Simulation summary

crystal	system	functional	remark	Ead (negative values indicate attraction to the surface) [eV]
PH3 adsorbed on the α-cristobalite SiO2 (101) surface with 2.4 OSiMe3 nm⁻² and 2.4 OH nm⁻²	molecular adsorbate, areal density 0.61 nm⁻²	HSE06-D3//r²SCAN+rVV10	not checked against measurements; one of several forms of this termination	-0.42
SiH2I2 on a clean silicon (100) surface, p(2×2) reconstruction with asymmetric (buckled) dimers	molecular adsorbate, areal density 0.85 nm⁻²	ωB97M-V//r²SCAN+rVV10	the same calculation in r2SCAN+rVV10 missed its lab check; at best metastable, as a reacted form is lower in r2SCAN+rVV10	-0.93